Calculated properties

Q: What does transition-state theory on rev-vdW-DF2//r²SCAN+rVV10 give for the reaction O-H* + GeCl4 → O-GeCl3* + HCl (first ligand exchange) on low-cristobalite SiO2(101) carrying 4.9 single (Q³) SiOH groups per 100 Å² (lateral cell size 1.63 nm²) (remark: r2SCAN+rVV10 missed its lab check on barriers; a higher saddle may lie on the way)?
A: The decadic logarithm of the rate of passage over the barrier (s⁻¹ per empty site) starting from gas at 1 Torr and 100 °C is -5.4, the decadic logarithm of the rate of passage over the barrier (s⁻¹ per empty site) starting from gas at 1 Torr and 200 °C is -4.1, the decadic logarithm of the rate of passage over the barrier (s⁻¹ per empty site) starting from gas at 1 Torr and 300 °C is -3.3, the decadic logarithm of the rate of passage over the barrier (s⁻¹ per empty site) starting from gas at 1 Torr and 400 °C is -2.6, the log10 k for the surface reaction of the adsorbed reactant (k in s⁻¹, 100 °C) is 1.2 and the log10 k for the surface reaction of the adsorbed reactant (k in s⁻¹, 200 °C) is 3.4.

Q: What does transition-state theory on RPBE//r²SCAN+rVV10 give for the reaction Si3H8(g) + H* → SiH3* + Si2H6(g) (exchange with a surface group; the molecule's Si atom gives one of its own H atoms to the leaving group, and takes the surface's) at a surface Si atom on hydrogen-terminated Si(110) surface (lateral cell area of 1.25 nm²) (remark: not checked against measurements)?
A: The decadic logarithm of the rate per available site in 1/s, from the gas phase over the barrier, at 1 Torr and 400 °C is -13.6, the decadic logarithm of the rate per available site in 1/s, from the gas phase over the barrier, at 1 Torr and 600 °C is -10.2, the decadic logarithm of the rate per available site in 1/s, from the gas phase over the barrier, at 1 Torr and 800 °C is -8.0 and the decadic logarithm of the rate per available site in 1/s, from the gas phase over the barrier, at 1 Torr and 1000 °C is -6.4.